First-principles data

- CaF6MgRb2 (Fm-3m, No. 225), under 3 GPa: LDA volume 14 Å³/atom
- Sb4Se3 (R-3m, No. 166), under 1 GPa: HSE06+D3(BJ) volume 26 Å³/atom
- CdIn4P4Se (R3m, No. 160): r2SCAN+D3(BJ)-ATM volume 26 Å³/atom
- ordered AlP0.4As0.2Sb0.4 (R3m, No. 160), -3% (0001) biaxial strain: PBEsol lowest optical-branch frequency at the BZ center (negative for an imaginary mode) 36.00 cm-1
- MoB2 (Pmmn): r²SCAN electron-phonon coupling constant λ 0.239, electron MFP at 300 K 16.20 nm
- MoSi2-type PdZr2, strained +4.5% in shear between [110] and [001]: r²SCAN (remark: without LO-TO splitting) highest Γ-point phonon frequency 231 cm-1
- Al2BaS4 (Cccm, No. 66): r2SCAN+D4 ΔH_f -1.8 eV atom⁻¹
- At2Cl2Cs2Pb (I4/mmm, No. 139), under 3 GPa: PET-MAD-S 1.6 (machine-learned potential) lowest optical-branch frequency at the BZ center (negative for an imaginary mode) 21.74 cm-1
- SrPdSn2Si (I4mm): HSE12s lowest optical-branch frequency at the BZ center (negative for an imaginary mode) 91.31 cm-1
- CuGeTi2 (P4/mmm, No. 123), keeping the Ti2CuSn lattice: PBEsol (remark: without LO-TO splitting) highest Γ-point phonon frequency 286 cm-1
- CuMg4Zn (I422, No. 97): HSE06 near-Fermi-level density of states (DOS, window half-width ≈ 0.4 eV) 0.306 states/eV per atom
- GaOPS3 (P1, No. 1), under uniaxial strain of -2.4% in the [001] direction: r2SCAN+rVV10 volume 20 Å³/atom